DFT results

Compound & Space group & System & Theory & Remark & Result \\
\hline
tetragonal BaAg$_2$BSe$_4$ (100) surface & I$\bar{4}$2m & 17.0 Å thick film & DFT-HSE06 & - & work function 5.47 eV \\
ZrTiTe4 & P2/m & - & r2SCAN+rVV10 & - & density of states within about 0.4 eV of the Fermi level 0.391 states/eV per atom \\
L12 Ni3Ge & Pm-3m & Mn substituting for Ge, 1 in 8 & DFT-PBEsol & - & density of states within about 0.4 eV of the Fermi level 0.822 states/eV per atom; spin polarisation near the Fermi level 4.33 %; net spin moment of the cell 5.216 μB; largest spin moment on one atom 3.121 μB \\
CoS2Cl2 & C2/m & (001) surface, 13.9 Å film & HISS & doubtful: a missing or small moment may come from starting with too little spin, or none & work function 6.41 eV \\
orthorhombic titanium aluminum germanide (Ti$_8$Al$_7$Ge) & Immm & closely spaced dopants & r2SCAN+SOC & doubtful: it includes the strain energy of another functional's geometry & interaction energy of the pair (negative for attraction) 0.054 eV \\
rhombohedral La$_8$Ge$_3$AsTe$_4$ & R$\bar{3}$m & neutral point defect V$_\text{Ge}$, 32 atoms/cell & DFT (LDA) & - & density of states within about 0.4 eV of the Fermi level 0.403 states/eV per atom \\
monoclinic EuMoO$_4$ (europium(II) molybdate) & C2/c & point defect F$_\text{O}$, 1 of 16 replaced & DFT-PBEsol & - & lattice constant a 7.697 Å; lattice constant b 11.38 Å; lattice constant c 5.415 Å; mean distance from the doped site to its nearest neighbour 2.069 Å; change in volume per atom -1.653 % \\
ZnSnGeO5 & C2/c, #15 & - & DFT-PBEsol & doubtful & hole mass (harmonic mean over directions) 1.541 m_e \\
Zn4SSeTe2 & I-4 & neutral sulfur antisite on the selenium site, cell size N_atoms = 32 & DFT-r2SCAN & - & computed widest gap near the Fermi level 1.857 eV; computed gap between filled and empty levels 1.857 eV \\
monoclinic Hf$_3$S$_4$Te$_2$ & C2/m & point defect Nb$_\text{Hf}$ (5-fold site), 1 of 9 replaced & r2SCAN+D3(BJ) & - & lattice constant a 15.12 Å; lattice constant b 3.684 Å; lattice constant c 8.875 Å; mean distance from the doped site to its 5 nearest neighbours 2.511 Å; change in volume per atom -1.538 % \\
ThCr2Si2-type LaCo2P2 & I4/mmm & (101) surface, 7.1 Å film & DFT-PBEsol & - & density of states within about 0.2 eV of the Fermi level 0.610 states/eV per atom; largest spin moment on one atom 0.000 μB \\
tetragonal calcium tantalum germanide (CaTaGe) & P4/nmm & (101) face, 14.3 Å thick film & DFT-PBEsol & - & work function 2.60 eV \\
triclinic SnGeSe$_2$S$_2$ & P1 & - & rev-vdW-DF2 & doubtful & electron effective mass 0.25 electron masses \\
tetragonal Fe-Pt-Ni compound FePtNi$_2$ (100) surface & I4/mmm & 5.5 Å thick film & PBEsol+DMFT & - & largest lasting moment of a d shell in the paramagnet 2.875 μB; largest instantaneous moment of a d shell 2.983 μB \\
CoCuSn2 & P-6m2 & neutral Sn vacancy (next to 6 Co), 32-atom cell, from the pure elements & r2SCAN-L & doubtful: it includes the strain energy of another functional's geometry & formation energy 2.86 eV \\
Pb3CdSSe3 & Imm2 & - & SCAN & doubtful: it includes the strain energy of another functional's geometry & formation energy -0.55 eV per atom \\
rhombohedral Li$_2$PbF$_6$ (lithium hexafluoroplumbate(IV)) & R3 & neutral point defect Li$_\text{i}$, 36 atoms/cell & RS-DDH & doubtful & computed widest gap near the Fermi level 3.719 eV \\
rhombohedral calcium magnesium telluride (Ca$_4$MgTe$_5$) & R$\bar{3}$m & (11$\bar{2}$0) face, 4.4 Å thick film & PET-MAD-S 1.6 (machine-learned potential) & - & surface energy 0.51 J/m² \\
rhombohedral Ti$_2$SbTe$_2$ & R$\bar{3}$m & 2D sheet, 2-layer-thick film & DFT (LDA) & - & work function 4.99 eV \\
monoclinic hafnium titanium nitride (HfTiN) & C2/m & - & DFT-PBEsol & - & volume 13.6 Å³ per atom \\
In$_2$Te$_3$ (indium sesquitelluride) & - & 2D sheet & HSE12 & doubtful & ionization energy 5.50 eV \\
monoclinic Mg$_2$Zn$_2$SiGeO$_8$ & Cm & - & DFT-PBEsol & - & volume 11.4 Å³ per atom \\
monoclinic Ti$_3$VC$_2$N$_2$ & C2/m & - & DFT (LDA) & - & density of states within about 0.2 eV of the Fermi level 0.468 states/eV per atom \\
monoclinic Nb-Mo compound NbMo$_5$ (010) surface & C2/m & 8.9 Å thick film & r2SCAN+SOC & doubtful & density of states within about 0.2 eV of the Fermi level 0.704 states/eV per atom \\